Computed values

Crystal  Symmetry  System  Theory  Remark  Result
ferrous pyrophosphate  C2/m, #12  -  evGW0@r2SCAN  doubtful: this method may have relaxed the cell to another structure than the given one  calculated band gap 3.0 eV
Ga2IBr  C2/m, #12  -  PET-OMAD-S+D3(BJ) (machine-learned potential)  -  formation energy -0.6 eV/atom
Pt5NiAu4  P4/mmm, #123  -  EAM (force field)  doubtful: it relaxed to a cell whose proportions differ from the given one's by over 8%  lowest optical phonon at the zone centre (negative if imaginary) 29.92 cm⁻¹
MnFePtPd  Imm2, #44  on the lattice of MnFePtNi  PBEsol  -  mean distance to the nearest neighbour 2.561 Å; mean distance from the Pd site to its 12 nearest neighbours 2.575 Å